{"compound": "Hf₂MnSi₂", "space_group": "No. 127", "method": "r²SCAN", "net spin moment [μ_B/atom]": 0.52}
{"compound": "wurtzite mercury(II) sulfide", "space_group": "No. 186", "method": "GGA-PBEsol", "net spin moment [μ_B/atom]": 0.00}
{"compound": "kesterite CZGeS", "method": "r2SCAN+rVV10", "net spin moment [μ_B/atom]": 0.00}
{"compound": "chalcopyrite magnesium silicon diphosphide", "measured": "band gap = 2.03 eV (chalcopyrite)", "method": "DD-RSH-CAM", "theoretical band gap [eV]": 2.18}
{"compound": "(001)-oriented TiPd₂ surface", "space_group": "No. 139", "method": "r²SCAN", "surface formation energy [J/m2]": 1.80}
{"compound": "V3O5", "space_group": "P2/c", "measured": "density = 4.73 g/cm³", "method": "r2SCAN+U", "mass density [g/cm^3]": 4.69, "decomposition energy ΔE_d (compound minus competing phases) [meV per atom]": -12}
{"compound": "Fe₄AlGe", "space_group": "No. 156", "method": "r²SCAN", "ΔE_f [eV/atom]": -0.05}
{"compound": "TiAl3C3", "space_group": "P63/mmc", "method": "r²SCAN", "mass density [g/cm^3]": 3.58, "decomposition energy ΔE_d (compound minus competing phases) [meV per atom]": 58, "cohesion energy [eV/atom]": 5.84, "DOS at E_F [per eV per atom]": 0.20}